First-principles data

Calculations on the band of the O-H stretch of hydrogen-bonded OH bonded to Si (the lower in wavenumber of 2 such; one mode per cell) at the reacting site after the step O-SiMe3* + SiH2(NEt2)2 → O-SiH2(NEt2)* + SiMe3(NEt2) (earlier: SiMe3(NMe2) binds at O-H and loses NMe2 as HNMe2) on α-cristobalite SiO2(101) with 4.9 single silanols per nm² (1.6 nm² cell) with r²SCAN+rVV10 (remark: the product may have lower forms) yield an average length of the stretching bonds of 1.002 Å, a Cartesian harmonic force constant k coupling the two atoms along their bond of 31.8 eV/Å² and a HB length (H...N) of 1.74 Å.